Calculated properties

When the gas-phase dissociation ZnMe(NCO) → Zn(NCO) + CH3 is calculated with r2SCAN-D4//ωB97X-D3(BJ) (remark: not checked against measurements), the energy required to break the bond at T = 0 K is 3.12 eV.
When cleavage of the SF4–Cl bond in gas-phase SF4Cl is calculated with B2GP-PLYP-D3(BJ)//ωB97X-D3(BJ) (remark: not checked against measurements), the energy required to break the bond at T = 0 K is 0.15 eV.
When the gas-phase dissociation Hacnac → CH3C(O)CHC(CH3)NH + CH3 (parent molecule: 4-methylamino-3-penten-2-one) is calculated with B2GP-PLYP-D3(BJ)//ωB97X-D3(BJ) (remark: not checked against measurements), the energy required to break the bond at T = 0 K is 3.40 eV.
When the gas-phase dissociation Hf(NMe2)3(OMe) → Hf(NMe2)2(OMe) + NMe2 is calculated with r2SCAN-D4//ωB97X-D3(BJ) (remark: not checked against measurements), the energy required to break the bond at T = 0 K is 3.81 eV.